Simulation summary

a cluster of 2 Mo atoms on the 2×1-reconstructed Si(100) surface with one F adsorbed on each dimer atom (lowest-energy structure found, surface reactions included) was studied in HSE06+D3(BJ)//r2SCAN+rVV10 (remark: the same calculation in r2SCAN+rVV10 missed its lab check; an atom lies within the surface; it reacts with the surface, and a lower structure may well be missing), where its mean adsorption energy per atom relative to free atoms (positive = exothermic) equals 3.48 eV.
a 3-atom Pt cluster on monolayer 1T-HfS2 (lowest form found, including any reaction with the surface) was studied in PBEsol (remark: the same calculation in r2SCAN+rVV10 missed its lab check; it reacts with the surface, and a lower structure may well be missing; the program warned about an electronic state), where its mean adsorption energy per atom relative to free atoms (positive = exothermic) equals 5.53 eV.
Within rev-vdW-DF2, a 2-atom Ni cluster on a free monolayer of MoS2, with one top S in 16 missing (lowest form found, unreacted with the surface) (remark: the same calculation in r2SCAN+rVV10 missed its lab check; the program warned about an electronic state) is found to have a mean adsorption energy per atom relative to free atoms (positive = exothermic) of 3.85 eV.
a 2-atom Sn cluster on bare cubic TaN(100), distorted (lowest form found, unreacted with the surface) was studied in PBEsol (remark: the same calculation in r2SCAN+rVV10 missed its lab check; the program warned about an electronic state; a soft, vacancy-free slab, unlike the real crystal), where its mean adsorption energy per atom relative to free atoms (positive = exothermic) equals 3.64 eV.